DFT results

| Formula | Space group | System | Functional | Remark | Result |
|---|---|---|---|---|---|
| cesium cadmium palladium sulfide Cs4Cd5PdS8 | No. 5 | - | r²SCAN+rVV10 | - | ΔH_f -0.93 eV per atom |
| ZnAl2SiO6 | Cmcm | - | r2SCAN meta-GGA | - | ΔH_f -2.89 eV per atom |
| SiTe3 | No. 2 | non-spin-polarized | r²SCAN+rVV10 | - | atomic volume 34.7 Å^3/atom |
| Ti2VGa intermetallic | No. 225 | - | r2SCAN meta-GGA | - | atomic volume 15.6 Å^3/atom |
| yttrium manganese telluride Y2Mn2Te5 | No. 8 | - | r²SCAN+rVV10 | - | maximum atomic magnetic moment μ_max 4.33 μB; saturation magnetic polarisation J_s 0.00 T; magnetic energy difference ΔE = E_other − E_FM (lowest-energy other order) -104 meV per magnetic atom |
| aluminum tin oxide Al2SnO5 | No. 52 | - | r²SCAN+rVV10 | - | ΔH_f -2.68 eV per atom |
| titanium tungsten oxide TiW2O7 | No. 2 | - | HSE06+D3 | the magnetic order is undecided | magnetic moment per atom 0.20 μB/atom |
| NaSr4Ru3O12 | P21/c | - | r2SCAN meta-GGA | - | shear modulus 67 GPa; Young's modulus 173 GPa |
| MoH2F8 | No. 1 | - | r2SCAN meta-GGA | - | B_0 6 GPa |
| CuMgCdInSe4 | No. 82 | - | r²SCAN+rVV10 | - | computed smallest valence-to-conduction band separation at the same k-point 0.70 eV |
| Cd3TeSe2 | No. 43 | - | r²SCAN+rVV10 | - | atomic volume 30.3 Å^3/atom |
| Cs4BiCu6SbF22 | No. 6 | - | r²SCAN+U | - | atomic volume 16.7 Å^3/atom |
| vanadium molybdenum oxide VMoO5 | No. 31 | - | r²SCAN+rVV10 | - | B_0 109 GPa |
| ScMnInBi3 intermetallic | No. 156 | - | r²SCAN+rVV10 | - | computed bandgap energy 0.00 eV |
| Fe2AlSn intermetallic | No. 123 | - | r2SCAN meta-GGA | - | maximum atomic magnetic moment μ_max 2.49 μB; saturation magnetic polarisation J_s 0.00 T; absolute DOS spin polarization at E_F 0.00 %; magnetic energy difference ΔE = E_other − E_FM (lowest-energy other order) -95 meV per magnetic atom |
| Cs2BaTe2 | Ibam | - | r²SCAN+rVV10 | - | magnetic moment per atom 0.00 μB/atom |